DFT results

Fe₂La₃Ge₄ (space group C2/m, monoclinic) by PBEsol => enthalpy of formation -0.63 eV/atom
CsICl6 (space group R-3), -1.5% biaxial strain in the (0001) plane by PBEsol => effective mass of electrons 1.16 m_e
Al₂Co₄FeCr (space group R3̄m, rhombohedral) by SevenNet-0 (machine-learned potential) => C44 41.85 GPa, νH 0.375, longitudinal wave speed cL in a polycrystal 5.926 km/s, transverse elastic wave velocity in the polycrystal 2.653 km/s, Debye temperature derived from elastic moduli 393.6 K
MgCaRb₂Sb₂ (space group P4̄m2, tetragonal), under uniaxial strain of -0.5% in the [001] direction by evGW0@r2SCAN => calculated direct gap Eg,dir 2.280 eV